Computed values

When the reaction C6H15OSi* + H* → C6H16OSi at a full inhibitor layer of (tert-butyl)(dimethylamino)dimethylsilane (bound by SiMe2(tBu)(NMe2) + H* → SiC6H15* + C2H7N; 2.1 per nm²) on a-SiO2 (4.1 OH/nm²) (1.45 nm² cell) is calculated with transition-state theory on r2SCAN+rVV10 (remark: this method missed its lab check on layers' densities and losses; one patch of a glass that a learned potential made; the adsorbed product is no minimum; the loss may only thin the layer; the products lie above the transition state; the slab has a lower form), the log₁₀ of the net reaction rate per surface site (s⁻¹) at 150 °C, side reactions ignored is -8.5, the log₁₀ of the net reaction rate per surface site (s⁻¹) at 250 °C, side reactions ignored is -3.1, the log₁₀ of the net reaction rate per surface site (s⁻¹) at 350 °C, side reactions ignored is 0.6 and the log₁₀ of the net reaction rate per surface site (s⁻¹) at 450 °C, side reactions ignored is 3.1.